Q: What does r2SCAN give for cubic K₂NaCuF₆ (Fm-3m, No. 225)?
A: The net spin moment is 0.0 μB per atom.

Q: What does r2SCAN give for tetragonal Ca₂MgZn₄Ge₃ (P-4m2, No. 115)?
A: The ΔE_f is -0.4 eV atom⁻¹.